DFT results

- bare ruthenium(10-10), reaction MoO2Cl2 → MoO2Cl* + Cl* at a full inhibitor layer of aniline (bound by aniline → C6H6N* + ½ H2; 3.3 per nm²), 0.92 nm² cell, gas at 10 Pa: transition-state theory on rev-vdW-DF2//r²SCAN+rVV10 (remark: not checked against measurements; an unconfirmed saddle; its electronic state is in doubt; r2SCAN+rVV10's magnetism here may be an artefact; the inhibitors move aside, over an unknown barrier; the product can fall back, so it assumes a further step that takes 1 s; with estimated vibrations) log10 of the net rate per site in s⁻¹, ignoring competing reactions (250 °C) -11.3, log10 of the net rate per site in s⁻¹, ignoring competing reactions (400 °C) -11.8, log10 of the net rate per site in s⁻¹, ignoring competing reactions (550 °C) -12.1